Computed values

formula	symmetry	system	theory	remark	result	experiment
one H substituting for O in amorphous In-Ga-Zn oxide (In:Ga:Zn = 5:1:3)	-	mean over sites	HSE06 (relaxed in HSE06)	a learned potential made the glass; not checked against measurements; leaves out levels buried in the valence band, so may be too shallow; some of its traps are shallow in r2SCAN, and may ionise in a larger cell	occupied defect-state KS energy minus CBM energy, charge -1 -0.78 eV	-
clean (0001) surface of ruthenium	-	bis(ethylcyclopentadienyl)ruthenium adsorbed on a full inhibitor layer of 1-hexyne (bound by BuCCH → C6H9* + ½ H2; 6.3 per nm²), less one molecule per cell,, 1.57 nm² cell	optB88-vdW//r²SCAN+rVV10	not checked against measurements	molecular ΔE_ads (negative for binding) -0.82 eV	-
C	Fd-3m	Na on C's site, charge +1, 2 unpaired electrons	PBEsol	its small supercell probably lowers the symmetry; rough, as its spin state depends on the k-points; sensitive to a small gap between the defect's levels	on-site force constant of Na along the softest direction 16.0 eV/Å²; on-site IFC of Na (intermediate axis) 16.4 eV/Å²; on-site IFC of Na (stiffest axis) 16.8 eV/Å²	-
the gas-phase oxidative addition Rh(Me-amd)(CO)2 + H2 → RhH2(Me-amd)(CO)2	-	Me-amd: N,N'-dimethylacetamidinate	ωB97X-D3(BJ)	-	q_Hirshfeld(Rh) in the first reactant 0.22 e; reactive hydrogen–hydrogen bond length in the second reactant 0.76 Å; Mayer bond order for the H-H bond of the second reactant that undergoes reaction 1.00	-
a free-standing (110) film of 8 cation layers cut from monoclinic (P21/c) HfO2	-	with 2 × (O replaced by 2 F) on each face per 38 Å² cell	r²SCAN+rVV10	not checked against measurements	specific surface energy (mean of both faces, relative to the crystal and free HF and H2O at 0 K) -0.17 J/m2; E − E_ref (ref.: bulk monoclinic P21/c with isolated HF and H₂O at 0 K) -49.5 meV per cation; reaction energy relative to the bare film per O replaced by 2 F, consuming HF and releasing H₂O (negative if favorable) -2.444 eV; absolute vacuum-level difference between the two surfaces 0.00 eV; change in ionization potential relative to the bare film (from the bulk VBM, averaged over both surfaces) 3.64 eV	-
a free-standing (111) film of 8 cation layers cut from polar orthorhombic (Pca21) ZrO2	-	polar axis c, with 4 H2O taken up on each face per 46 Å² cell	r²SCAN+rVV10	not checked against measurements	polar displacement at the film centre normalised to bulk, projected on the bulk polarisation direction 71 %; in-plane cation–anion polar displacement magnitude δ∥ at the film center 0.211 Å; polar displacement Δz (cation minus anion) in the central layers of the slab, toward the positive surface 0.059 Å	-
gas-phase dissociative electron attachment e⁻ + SnH3(NHtBu) → SnH3 + NHtBu⁻	-	-	PBE0-D3(BJ)//ωB97X-D3(BJ)	not checked against measurements	reaction threshold energy from thermochemistry at 0 K 2.14 eV	-
single copper adatom on a bare TaC(100) surface	-	unreacted with the surface	r²SCAN+rVV10	this method missed its lab check	adatom adsorption energy vs. free atom, sign chosen so that positive means bound 2.55 eV	-
the gas-phase reaction ScCp2(SH) → ScCp2 + SH	-	-	a collision-limit estimate on CCSD(T)//PBE0-D3(BJ)	not checked against measurements	upper bound on log10(k∞/s⁻¹) at 200 °C -24.3; upper bound on log10(k∞/s⁻¹) at 300 °C -16.9; upper bound on log10(k∞/s⁻¹) at 400 °C -11.8	-
Pca2₁ ZrO₂ with 6.25% Y on cation sites and compensating vacancies on 1.56% of O sites, dopants filling adjacent cation planes perpendicular to the b axis in turn	-	stress-free, Zr30Y2O63 cell, uniform polarization reversal with oxygen crossing the cation planes, through Pbcm	r²SCAN	not checked against measurements	switching barrier Eb 144.7 meV per formula unit; energy of the polarization-reversed state with respect to the starting state, for a fixed dopant arrangement -0.1 meV per formula unit; c-axis spontaneous polarization, half the polarization change on switching 67.9 μC/cm²	-
bare Cu2O(111)	-	ordered monolayer of the alcohol C12H26O (R-OH → RO* + H*, R = dodecyl, H* on a surface anion)	rev-vdW-DF2	not checked against measurements; a non-stoichiometric surface may be more stable; a small difference, which magnifies errors; at one density or more, not every molecule is bonded to the surface; at one density or more, protons moved, so the layer isn't quite the equation's product; at one density or more, includes a rearrangement of the surface	grafting energy per additional molecule between grafting densities of 3.23 and 4.84 nm⁻² (negative = favourable) -1.7 eV	-
(K, Ta) co-doped Ruddlesden-Popper Sr₃Ti₂O₇ (1 K on Sr sites and 1 Ta on Ti sites per 2 formula units)	-	lowest arrangement found, stress-free, space group Amm2	r²SCAN+rVV10	not checked against measurements	average Ta bond length 1.974 Å; length of the shortest bond to any tantalum atom 1.956 Å; effective coordination number (ECoN) of Ta 6; maximum atomic displacement of Ta relative to its ideal position 0.06 Å; maximum atomic displacement of O relative to its ideal position 0.05 Å	-
near-interface C dangling bond with three Si back-bonds at SiO₂ on both polar faces of 4H-SiC, in model 2	-	0.9 Å into the 4H-SiC from interface 2, the C face, (000-1), of 4H-SiC against SiO2	HSE06	one site in one model; one charge is only metastable; this method failed its lab check	E(+1/0) − EV in terms of the 4H-SiC valence band edge -0.25 eV	-
L12 ZrIr₃	Pm3̄m	r2SCAN structure	r²SCAN + spin-orbit coupling	-	resistivity–mean free path product, constant-λ approximation 8.84 ×10⁻¹⁶ Ω m²	-
the gas-phase reaction MoO(NMe2)4 → Mo(O)H(NMe2)3 + MeN=CH2	-	-	transition-state theory on PBE0-D3(BJ)	not checked against measurements	log10 k_uni (s⁻¹) in the high-pressure limit at 200 °C -8.2; log10 k_uni (s⁻¹) in the high-pressure limit at 300 °C -4.6; log10 k_uni (s⁻¹) in the high-pressure limit at 400 °C -2.0	-
N segregant at the Ti-terminated Ir(111)/TiN(111) coincidence interface	-	one solute atom per 1.02 nm², matched at 16:13 surface cells, rotated by 13.9°, TiN strained by 0.8% and 0.8%	r²SCAN	this method missed its lab check; an idealized interface, with no sites tried inside the TiN; the conductor would break within itself first	ΔW_sep per solute atom (Rice-Wang), solute on the Ir fracture surface, negative for embrittlement -0.52 eV; change in the Griffith work of interfacial separation due to the solute (solute on the Ir fracture surface) -0.08 J/m2	-
hydrogen-passivated Si₀.₅Ge₀.₅(100)-2×1 surface (one H on each dimer atom)	-	F atom (bonded to Ge of the surface) of reacted XeF2 (split into Xe (with no bond to the surface), F (on Si) and F (on Ge)), coverage 0.82 per nm²	r²SCAN on r²SCAN+rVV10 geometries	one random arrangement of the alloy; other products may be lower	ground-state Bader charge of F -0.76 e; Bader charge of F with the core hole (hole charge included) -0.03 e; extra electrons in the adsorbate's Bader volumes with the core hole relative to the ground state (overestimate of charge transfer) 0.25	-
Ag interstitial near the amorphous HfO₂/amorphous In₃GaZn₂O₈ interface	-	0.5 Å into the amorphous In3GaZn2O8 from interface 2, bonded to 4 O at charge +3, bonded to 3 O + 1 Zn at charge +1	HSE06	one site in one model; the glass itself may hold the carrier; includes a wider rearrangement of the stack; this method missed its lab check; includes rebonding	E − EV of amorphous In₃GaZn₂O₈ for the vertical +3 → +2 transition 2.14 eV; structural relaxation energy after vertical charging, q = +3 to q = +2 1.40 eV; mass-weighted displacement ΔQ between charge states +3 and +2 5.0 amu^½ Å	-
an intermediate of the gas-phase ligand exchange AlF3 + TiCl4 → AlClF2 + TiCl3F	-	singlet, with both the old and the new bonds	ωB97X-D3(BJ)	-	Al–F distance (bond broken in the reaction) 1.75 Å; Mayer bond order of the reaction's scissile Al–F bond 0.69; Ti–Cl distance (bond broken in the reaction) 2.42 Å; Mayer bond order of the reaction's scissile Ti–Cl bond 0.65; Al–Cl separation for the bond created by the reaction 2.23 Å; Al-Cl Mayer bond order (bond formed by the reaction) 0.69	-
CH₂C adsorbed on RhSi(011) (MnP type, b < a < c setting) with Si termination	-	-	rev-vdW-DF2	this method missed its lab check	formation energy ΔEf with respect to gaseous CH₄ and H₂ 2.80 eV	-
4H-silicon carbide	-	W_C center, on the 2b site with 4 Si neighbours at a mean 1.88 Å	DD-RSH-CAM	spin-orbit coupling matters here, and is left out; less sure for a partly filled d or f shell	(3+/2+) charge transition level above the VBM 0.74 eV; (3+/2+) charge transition level below the CBM 2.60 eV; (2+/1+) charge transition level above the VBM 1.40 eV; (2+/1+) charge transition level below the CBM 1.94 eV; (1+/0) charge transition level above the VBM 1.87 eV; (1+/0) charge transition level below the CBM 1.47 eV	SiC (4H, P63mc): defect level below the conduction band = 1.45 eV (for W, deep donor (+/0), approximate optical photoionization threshold, photo-induced absorption threshold)
outward diffusion of O at the Rh(111) surface	-	the most weakly bound atom of an adsorbed layer of 5.3 O atoms/nm² (3 per cell), with the others left on the surface, from its most stable site up to 2.15 Å deep to that on the surface	RPBE on rescaled rev-vdW-DF2 geometries	not checked against measurements	overall activation barrier Ea (not ZPE-corrected) 0.04 eV	-
the gas-phase reaction InH3(NH2Me) → InH3 + MeNH2	-	-	a collision-limit estimate on ωB97M(2)//PBE0-D3(BJ)	not checked against measurements	upper bound on log10(k∞/s⁻¹) at 200 °C 7.3; upper bound on log10(k∞/s⁻¹) at 300 °C 8.9; upper bound on log10(k∞/s⁻¹) at 400 °C 10.0	-
hydrogenated amorphous silicon nitride (a-SiN:H, 20 at.% H, Si₄₄N₆₂H₂₆ supercell)	-	reaction Si-N + CH3OH → Si-OCH3 + H-N of one molecule with one Si-N bond, at one 1.79 Å bond picked for a low transition state, with the attacked Si bonded to 1 H and 3 N, and the leaving N to 1 H and 2 Si at angles of 119° and 126° to the bond	transition-state theory on r²SCAN+rVV10	not checked against measurements; the glass is a bond-switching model; includes a lasting rearrangement of the glass; no tunnelling or back reaction	log₁₀ k_eff (effective rate per bond in s⁻¹, equilibrium with 1 bar gas, 400 °C) 2.7; log₁₀ k_eff (effective rate per bond in s⁻¹, equilibrium with 1 bar gas, 900 °C) 3.2	-
the gas-phase dissociative electron attachment e⁻ + ZnCl2(OH2) → ZnCl(OH2) + Cl⁻	-	-	B2GP-PLYP-D3(BJ)//ωB97X-D3(BJ)	not checked against measurements	reaction threshold energy from thermochemistry at 0 K 1.00 eV	-
fragmentation of surface-bound CH₂OH into surface-bound CH₂ and OH on the Si-terminated (021) plane of C49-type TiSi₂ (a shortest, b longest)	-	-	r²SCAN+rVV10//rev-vdW-DF2	the same calculation in rev-vdW-DF2 missed its lab check; the surface itself rearranges	activation energy from the adsorbed reactant 0.94 eV	-
Br⁺ fragment ion production via e⁻ + AsBr₃ → AsBr₂ + Br⁺ + 2e⁻ in the gas phase	-	-	r²SCAN-D4//ωB97X-D3(BJ)	not checked against measurements	reaction threshold energy from thermochemistry at 0 K 14.40 eV	-
O₂ adsorbed on a (111) iridium surface already carrying 1.9 ethylcyclopentadienyl ligands per square nanometer	-	1.61 nm² cell	r²SCAN+rVV10//rev-vdW-DF2	the same calculation in rev-vdW-DF2 missed its lab check on clean surfaces; the clean surface's cell may differ in width	adsorption energy penalty vs. the clean surface (positive = weaker binding) -0.10 eV	-
reactant complex (RC) of the protolysis ScBr₃(g) + HCOOH(g) → Sc(HCOO)Br₂(g) + HBr(g)	-	singlet	ωB97M-V//ωB97X-D3(BJ)	not checked against measurements	relative enthalpy at 298 K (vs. separated reactants) -152.5 kJ/mol	-
reaction [SnF₅(H₂O)]⁻ + F⁻ ⇌ [SnF₆]²⁻ + H₂O in aqueous solution	-	-	PBE0-D3(BJ)/SMD//B3LYP-D4 with 12 explicit outer waters	the same calculation in ωB97M-V/SMD missed its lab check; the method's mean absolute error on like measurements is 2.2 log units	log10 of the stability constant at 25 °C -0.6	-
elementary step CH₂CH* → C₂H₂* + H* on the Si-terminated (011) surface of IrSi (axes b < a < c)	-	-	optB88-vdW//rev-vdW-DF2	the same calculation in rev-vdW-DF2 missed its lab check	activation energy from the adsorbed reactant 1.18 eV	-
Al(CH₃)Cl₂ adsorbate on W(110)	-	-	rev-vdW-DF2	this method missed its lab check; some starts fell apart, so it may be short-lived	Ead (negative = bound) -2.38 eV; formation energy relative to Al(s), CH₄(g), HCl(g) and H₂(g) -3.92 eV	-